Computed values

crystal & space group & case & theory & remark & result \\
\hline
V3WCo4Ge4 & Pm & - & r²SCAN+rVV10 & - & average DOS within approximately ±0.4 eV of the Fermi level 0.759 states/eV per atom; VCoGe–WCoGe mixing energy (Pnma endmembers as reference) -5.771 meV atom⁻¹ \\
Mo₃ReS₄Se₄ & P3m1, No. 156 & - & DFT-LDA & - & average DOS within approximately ±0.4 eV of the Fermi level 0.342 states/eV per atom \\
Nb4WMo3 & P4/mmm & Cr substituting for Mo (site 1 of 2), 1 in 12 & DFT (PBEsol) & - & average DOS within approximately ±0.4 eV of the Fermi level 0.708 states/eV per atom \\
Nb₃Te₄ & P6₃/m, No. 176 & point defect Ag(Nb), 1/12 substitution & r²SCAN+rVV10+SOC & - & average DOS within approximately ±0.4 eV of the Fermi level 0.411 states/eV per atom \\
In₃Cu₂Co₂Sb₃ & P3m1, No. 156 & point defect Ru(Co) (next to 1 Cu, 1 In and 6 Sb), 1/6 substitution & vdW-DF-cx & - & average DOS within approximately ±0.4 eV of the Fermi level 0.488 states/eV per atom \\
Ag₅Cu₂ & I4/mmm, No. 139 & point defect Mg(Ag) (site 3 of 3), 1/25 substitution & optPBE-vdW & - & average DOS within approximately ±0.4 eV of the Fermi level 0.281 states/eV per atom \\
B2 TiRu & Pm-3m, No. 221 & point defect Mn(Ru), 1/16 substitution & DFT (PBEsol) & doubtful: the average over energy may be far from the value at the Fermi level itself, and can even change the other way & average DOS within approximately ±0.4 eV of the Fermi level 0.290 states/eV per atom \\
Cu₂In₃ & P-3m1, No. 164 & neutral point defect V(In) (6-fold site), cell size N_atoms = 30 & r2SCAN meta-GGA & - & average DOS within approximately ±0.4 eV of the Fermi level 0.336 states/eV per atom \\
Mg₃PdGa & Pmmn, No. 59 & - & HISS+SOC & - & average DOS within approximately ±0.4 eV of the Fermi level 0.298 states/eV per atom \\
ScRhIn₅ & P4/mmm, No. 123 & neutral point defect Hᵢ, cell size N_atoms = 28 & HISS & - & average DOS within approximately ±0.4 eV of the Fermi level 0.253 states/eV per atom \\
Sr₃RhIn₃Sn₂ & P31m, No. 157 & neutral point defect V(Sr), cell size N_atoms = 27 & DFT (PBEsol) & doubtful: the average over energy may be far from the value at the Fermi level itself, and can even change the other way & average DOS within approximately ±0.4 eV of the Fermi level 0.593 states/eV per atom \\
Y4As3Sb & Cmmm & Te substituting for As (site 1 of 2), 1 in 12 & HSE06 hybrid DFT & - & average DOS within approximately ±0.4 eV of the Fermi level 0.104 states/eV per atom \\